| crystal | case | functional | remark | defect effective U parameter centered on charge state -1 [eV] |
|---|---|---|---|---|
| Si vacancy near the SiO$_{2}$/Si$_{0.75}$Ge$_{0.25}$(001) interface (Si$_{0.75}$Ge$_{0.25}$ strained to Si) | 4.8 Å from interface 2 on the Si$_{0.75}$Ge$_{0.25}$ side, at a site with 1 Ge and 3 Si nearest neighbours | hybrid DFT (HSE06) | one site in one model; a nearby site is lower; a lower state of another sort isn't counted; includes a wider rearrangement of the stack; this method missed its lab check | 0.38 |